Calculations on interstitial hafnium in monoclinic hafnia in #14 (net spin moment: 0 μB for charge 0, 1 μB for charge -1) with DD-r2SCAN (remark: a lower electronic state was found; such values missed their lab check) yield a Franck–Condon relaxation energy in charge state 0 after a vertical transition from charge state -1 of 0.74 eV, a dimensionless Huang–Rhys coupling constant S for the defect relaxing in charge state 0 from its charge -1 geometry of 45, an effective harmonic phonon energy of the q = 0 potential energy curve in the 0/-1 configuration coordinate diagram of 11 meV and an effective harmonic phonon energy of the q = -1 potential energy curve in the 0/-1 configuration coordinate diagram of 17 meV. Calculations on a silicon vacancy in α-quartz silicon dioxide in #154 (total magnetic moment 1 μB for q = -1 and 0 μB for q = -2, metastable configuration at q = -2) with DD-r2SCAN (remark: one charge is never the lowest (negative U); such values missed their lab check) yield a Franck–Condon relaxation energy in charge state -1 after a vertical transition from charge state -2 of 1.52 eV and a Franck–Condon relaxation energy in charge state -2 after a vertical transition from charge state -1 of 1.43 eV.